formula; space group; system; functional; remark; result; expt.
platinum atom replacing molybdenum in a free-standing 2H-MoS2 monolayer; -; -; HSE06; such values missed their lab check; "(+1/+2) double donor level above the valence band -0.45 eV; (+1/+2) double donor level below the conduction band 2.67 eV; Fermi-level position of the +2/+1 charge-state transition, with the vacuum level as zero -6.82 eV; (0/+1) donor level above the valence band 0.57 eV; donor ionization energy (0/+1) 1.66 eV; Fermi-level position of the +1/0 charge-state transition, with the vacuum level as zero -5.81 eV"; -
F on S's site in free-standing monolayer 1T-SnS2; -; -; r2SCAN+rVV10 + SOC; "a carrier spreads over the cell; such values missed their lab check"; "acceptor ionization energy (-1/0) 2.21 eV; (-1/0) acceptor level below the conduction band -0.26 eV; Fermi-level position of the 0/-1 charge-state transition, with the vacuum level as zero -4.90 eV"; -
low-density amorphous InGaZnO4 (5.24 g/cm³) with one O atom replaced by N; -; O site with d(O–Ga) = 1.83 Å, d(O–Zn) = 1.98 Å, d(O–In) = 2.05 Å in the defect-free cell; r2SCAN; "a learned potential made the glass; not checked against measurements, and a related check on crystals missed; one site in one model"; (-1/+1) transition level above the valence band 0.21 eV; -
baddeleyite-type HfO2; -; zirconium–hydrogen defect pair (Zr_Hf–H_i), spin magnetic moments of 0 and 1 μB in charge states +1 and 0, respectively; r2SCAN; "one charge is never the lowest (negative U); this method missed its lab check"; "(0/+1) donor level above the valence band 4.31 eV; donor ionization energy (0/+1) 0.28 eV"; -
Ga-substitutional Bi in freestanding ML GaS; -; -; HSE06; such values missed their lab check; "(+1/+2) double donor level above the valence band 0.24 eV; (+1/+2) double donor level below the conduction band 3.00 eV; Fermi-level position of the +2/+1 charge-state transition, with the vacuum level as zero -6.54 eV; (0/+1) donor level above the valence band 0.67 eV; donor ionization energy (0/+1) 2.56 eV; Fermi-level position of the +1/0 charge-state transition, with the vacuum level as zero -6.10 eV"; -
ordered Hf0.5Zr0.5O2; Pc; hafnium-site iron, ordered alloy, lowest-energy configuration for each charge state; HSE06; not checked against measurements; "(-2/-1) double acceptor level above the valence band 3.38 eV; shift per unit pressure of the (-1/-2) defect level measured from the valence band edge, ET − EV 27 meV/GPa; pressure coefficient of EC − ε(-1/-2) -16 meV/GPa"; -
ZrO2; Pca21; oxygen-site nitrogen, lattice site of multiplicity 4 and Wyckoff letter a, bonded to 3 Zr and 1 O, bond lengths averaging 2.23 Å; HSE06; "the host's gap may be too narrow; not checked against measurements"; "(+3/+4) transition level above the valence band 1.12 eV; (+3/+4) transition level below the conduction band 4.41 eV"; -
ferroelectric LiNbO3; R3c; magnesium in an interstitial position; DD-RSH-CAM; "a lower state may be missing; the guest may have taken a host atom's site; this method missed its lab check"; "(+1/+2) double donor level above the valence band 5.24 eV; (+1/+2) double donor level below the conduction band 1.05 eV"; -
CuAu-I Ga0.5Al0.5As; -; gallium-site platinum, ordered phase of the alloy; DD-RSH-CAM; "spin-orbit coupling matters here, and is left out; less sure for a partly filled d or f shell"; "(0/+1) donor level above the valence band 0.39 eV; donor ionization energy (0/+1) 1.65 eV; acceptor ionization energy (-1/0) 0.86 eV; (-1/0) acceptor level below the conduction band 1.17 eV; (-2/-1) double acceptor level above the valence band 1.56 eV; (-2/-1) double acceptor level below the conduction band 0.47 eV"; -
α-Al2O3; R-3c; aluminum-site tantalum, most stable geometry for each charge state; r2SCAN; not checked against measurements; "(+1/+2) double donor level above the valence band 3.71 eV; shift per unit pressure of the (+2/+1) defect level measured from the valence band edge, ET − EV -3 meV/GPa; pressure coefficient of EC − ε(+2/+1) 52 meV/GPa"; -
LiNbO3-type LiTaO3; -; tantalum-site aluminum; r2SCAN with HSE06 band edges + a polaron self-interaction correction; "the host's gap is unsure; the carriers probably lie mostly on the host's atoms"; "(-2/-1) double acceptor level above the valence band 1.59 eV; (-2/-1) double acceptor level below the conduction band 3.85 eV"; -
wurtzite CdS; P63mc; As on Cd's site; HSE06; -; "(0/+1) donor level above the valence band 1.93 eV; donor ionization energy (0/+1) 0.30 eV"; -
O substituting for Te beside an empty Te site in the other Te sublayer of an unsupported 2H-MoTe2 monolayer; -; -; HSE06; such values missed their lab check; "acceptor ionization energy (-1/0) 1.18 eV; (-1/0) acceptor level below the conduction band 0.39 eV; Fermi-level position of the 0/-1 charge-state transition, with the vacuum level as zero -4.03 eV"; -
rhombohedral YOF; R-3m; nitrogen in an interstitial position; DD-RSH-CAM; "a lower state may be missing; the carriers may be the host's own; a charge may not be stable; the host's gap may be too wide; this method missed its lab check"; "(+2/+3) triple donor level above the valence band 2.16 eV; (+2/+3) triple donor level below the conduction band 6.36 eV"; -
Ru adatom on free-standing monolayer 2H-WSe2; -; -; dielectric-dependent range-separated hybrid r2SCAN; "the same atoms are lower as another defect; such values missed their lab check"; "(0/+1) donor level above the valence band 0.84 eV; donor ionization energy (0/+1) 1.74 eV; Fermi-level position of the +1/0 charge-state transition, with the vacuum level as zero -4.93 eV; acceptor ionization energy (-1/0) 2.07 eV; (-1/0) acceptor level below the conduction band 0.51 eV; Fermi-level position of the 0/-1 charge-state transition, with the vacuum level as zero -3.70 eV"; -
diamond cubic Si; -; substitutional tantalum, most stable geometry for each charge state; r2SCAN; -; "(0/+1) donor level above the valence band 0.15 eV; shift per unit pressure of the (+1/0) defect level measured from the valence band edge, ET − EV 54 meV/GPa; pressure coefficient of EC − ε(+1/0) -72 meV/GPa"; Si (Fd-3m): defect level above the valence band 0.58 eV (for Ta, donor)
alpha-AlF3; R-3c; magnesium in an interstitial position; G₀W₀@r2SCAN + r2SCAN relaxation energies; "a lower state may be missing; the guest may have taken a host atom's site; an unsure finite-size correction; the host's gap may be too narrow; the carriers probably lie mostly on the host's atoms; not converged with the cell's size; not checked against measurements"; (0/+2) transition level above the valence band 10.20 eV; -
alpha-SnO; -; oxygen-site fluorine; HSE06 + a hydrogenic model with r2SCAN's band mass; "an unsure finite-size correction; this method missed its lab check"; "(0/+1) donor level above the valence band 0.33 eV; donor ionization energy (0/+1) 0.01 eV"; -
B4C; Cm; nickel in an interstitial position; HSE06; "a lower state may be missing; less sure for a partly filled d or f shell; the host's gap may be too narrow; this method missed its lab check"; "(0/+1) donor level above the valence band 1.21 eV; donor ionization energy (0/+1) 2.59 eV"; -
zinc-blende InSb; -; indium-site germanium; HSE06 + a hydrogenic model with r2SCAN's band mass; "an unsure finite-size correction; spin-orbit coupling matters here, and is left out; this method missed its lab check"; "(0/+1) donor level above the valence band 0.36 eV; donor ionization energy (0/+1) 0.00 eV"; -
sinoite (Si2ON2); -; oxygen-site phosphorus; r2SCAN with HSE06 band edges; "an unsure finite-size correction; the carriers may be the host's own; a charge may not be stable; the host's gap may be too narrow; this method missed its lab check"; "(+2/+3) triple donor level above the valence band 0.39 eV; (+2/+3) triple donor level below the conduction band 6.23 eV"; -
zinc-blende GaP; -; gallium-site zinc; HSE06 + a hydrogenic model with r2SCAN's band mass; not checked against measurements; "acceptor ionization energy (-1/0) 0.06 eV; (-1/0) acceptor level below the conduction band 2.20 eV"; GaP (F-43m): defect level above the valence band 70 meV (for Zn, acceptor, isolated, approximate)
Ta on Mo's site beside a vacancy of Se in free-standing monolayer 2H-MoSe2; -; -; dielectric-dependent range-separated hybrid r2SCAN; "depends on the cell's size; a charge is only barely stable; such values missed their lab check"; "(0/+1) donor level above the valence band 0.00 eV; donor ionization energy (0/+1) 2.43 eV; Fermi-level position of the +1/0 charge-state transition, with the vacuum level as zero -5.98 eV"; -
diamond-cubic Ge; -; zinc in an interstitial position, spin magnetic moments of 1 and 0 μB in charge states +1 and 0, respectively; DD-r2SCAN; -; "(0/+1) donor level above the valence band 0.36 eV; donor ionization energy (0/+1) 0.34 eV"; -
h-BN; P63/mmc; boron-site arsenic; r2SCAN+rVV10 with HSE06 band edges; "an unsure finite-size correction; the host's gap may be too narrow"; "(+1/+2) double donor level above the valence band 0.43 eV; (+1/+2) double donor level below the conduction band 5.08 eV"; -
monoclinic As2Se3; P21/c; Ga on As's site, on the 4e site with 3 Se neighbours at a mean 2.42 Å; r2SCAN+rVV10 with HSE06 band edges; "a charge may not be stable; a lower state may be missing"; "(-2/0) transition level above the valence band 1.92 eV; (-2/0) transition level below the conduction band 0.08 eV"; -
A-La2O3; -; carbon in an interstitial position; r2SCAN with HSE06 band edges; "r2SCAN misplaces the host's 4f levels; a lower state may be missing; a charge may not be stable; the host's gap may be too narrow"; "acceptor ionization energy (-1/0) 3.59 eV; (-1/0) acceptor level below the conduction band 1.69 eV; (-2/-1) double acceptor level above the valence band 3.76 eV; (-2/-1) double acceptor level below the conduction band 1.52 eV"; -
4H-SiC; -; boron–fluorine defect pair (B_Si–F_C), most stable geometry for each charge state; r2SCAN; "its two charges lie on unlike sites or axes; not checked against measurements"; "(0/+2) transition level above the valence band 1.35 eV; shift per unit pressure of the (+2/0) defect level measured from the valence band edge, ET − EV 4 meV/GPa; pressure coefficient of EC − ε(+2/0) -2 meV/GPa"; -
β-Ga2O3; C2/m; F on O's site next to N on O's site, in its lowest form at each charge; HSE06; "the pair may not be bound; not checked against measurements"; "(+1/+2) double donor level above the valence band 1.22 eV; shift per unit pressure of the (+2/+1) defect level measured from the valence band edge, ET − EV -11 meV/GPa; pressure coefficient of EC − ε(+2/+1) 57 meV/GPa"; -
alpha-quartz SiO2; P3221; oxygen-site tellurium, total spin moment of 2 μB in the +2 charge state and 1 μB in the +1 charge state, with a metastable structure in the +1 charge state; DD-r2SCAN; -; "(+1/+2) double donor level above the valence band 4.01 eV; (+1/+2) double donor level below the conduction band 6.57 eV"; -
extra Ru atom in amorphous hydrogenated SiC (SiC:H) containing 42% H; -; energetically preferred site of each cell, arithmetic mean over cells; PBEsol on r2SCAN geometries; "not checked against measurements; the glass is a bond-switching model; inside a band"; (0/+2) transition level above the valence band -0.07 eV; -
beta-Si3N4; P63/m; vacancy–vacancy defect pair (v_N–v_Si), 3-coordinate N site, mean N–Si bond length 1.74 Å, spin-only moments 1 μB (charge 0) and 0 μB (charge -1), charge 0 in a higher-lying local minimum; DD-r2SCAN; -; "acceptor ionization energy (-1/0) 1.82 eV; (-1/0) acceptor level below the conduction band 5.13 eV"; -